DFT results

MACE-MPA-0 (machine-learned potential) predicts that Ni3 Ti2 (space group Cmcm, orthorhombic) has a Hill shear modulus of 45.71 GPa, a Young's modulus E in the Hill approximation of 122.5 GPa, a Poisson's ratio (Voigt–Reuss–Hill average) of 0.340, a polycrystalline longitudinal sound velocity of 5.193 km/s, a polycrystalline shear wave velocity of 2.556 km/s and a Debye temperature from elastic constants of 364.3 K. PET-OMAD-S (machine-learned potential) predicts that Al5 S4 Si1 (space group I4/m, tetragonal) has a Hill shear modulus of 37.50 GPa, a Young's modulus E in the Hill approximation of 93.12 GPa, an elastic stiffness constant C11 of 113.2 GPa, an elastic stiffness constant C12 of 29.18 GPa, an elastic stiffness constant C13 of 28.03 GPa and an elastic stiffness constant C33 of 146.8 GPa. MACE-MPA-0 (machine-learned potential) gives Ba1 Ca5 O8 Zr1 (space group Immm, orthorhombic) a Hill shear modulus of 55.99 GPa, a Young's modulus E in the Hill approximation of 139.2 GPa, a Poisson's ratio (Voigt–Reuss–Hill average) of 0.243, a polycrystalline longitudinal sound velocity of 6.552 km/s, a polycrystalline shear wave velocity of 3.817 km/s and a Debye temperature from elastic constants of 499.8 K. PET-OMat-S (machine-learned potential) predicts that Pt4 Ru5 (space group I4/mmm, tetragonal) has a Hill shear modulus of 110.7 GPa, a Young's modulus E in the Hill approximation of 291.6 GPa, an elastic stiffness constant C11 of 494.4 GPa, an elastic stiffness constant C12 of 115.8 GPa, an elastic stiffness constant C13 of 202.2 GPa and an elastic stiffness constant C33 of 372.5 GPa.